Within MACE-MPA-0 (machine-learned potential), Pd6MnNiS8 (P2/m) is found to have a K_0 of 110 GPa.